Calculated properties

According to DFT-PBEsol, Ni₃Ag₇ (C2/m, No. 12) has a cell volume per atom of 15 Å^3/atom.
According to DFT (LDA), Xe (Fm-3m) has a cell volume per atom of 50 Å^3/atom.
At the DFT-r2SCAN level, Cu₂SiSe₃ (Cc, No. 9) shows a cell volume per atom of 21 Å^3/atom.
According to PET-OMat-S (machine-learned potential), Ni₄RuSi₅ (Cmmm, No. 65) has a cell volume per atom of 12 Å^3/atom.